DFT results

Compound; Space group; System; Method; Remark; Result
Si₀.₅Ge₀.₅(100)(2×1) at 1 ML H coverage (one H on each dimer atom); -; reaction Si-H* + SiH2Cl2 → Si-Cl* + SiH3Cl, 1.22 nm² cell, gas at 10 Pa; transition-state theory on optB88-vdW//r2SCAN+rVV10; "r2SCAN+rVV10 missed its lab check on sticking probabilities; one random arrangement of the alloy; with estimated vibrations"; log10 of the rate constant of the reaction from the adsorbed state in s⁻¹ (250 °C) -1.0
germanium; Fd3̄m; in tension along [210], other stresses relaxed; RPBE; -; true tensile stress (at 27.5% tensile strain) 10.5 GPa
gaseous ZrHCl⁻; -; doublet, anion of: chlorohydridozirconium; ωB97X-D3(BJ); -; "harmonic wavenumber (mode 1 of 3 in ascending order) 168 cm-1; harmonic wavenumber (mode 2 of 3 in ascending order) 324 cm-1; harmonic wavenumber (mode 3 of 3 in ascending order) 1418 cm-1"
reaction of adsorbed N(CH₃)₂ with adsorbed CH₃OH to form adsorbed HN(CH₃)₂ and CH₃O on W(110); -; -; rev-vdW-DF2; this method missed its lab check; activation barrier from the separately adsorbed reactants 0.46 eV